Calculated properties

Calculations on the recoil ejection of Cu from the surface of initially clean Cu(111) with 4.6 O atoms added per nm² (0 K, 0.66 nm² cell, one trajectory: Cu kicked outward along the normal with 6.947 eV, 9 Cu-Cu and 1 Cu-O bonds to the surface, 1.10 Å below the topmost atom) with r2SCAN molecular dynamics yield a site-projected magnetic moment of the Cu (atomic spheres) at 104.3 fs of 0.00 μ_B and a site-projected magnetic moment of the Cu (atomic spheres) at 134.3 fs of 0.00 μ_B.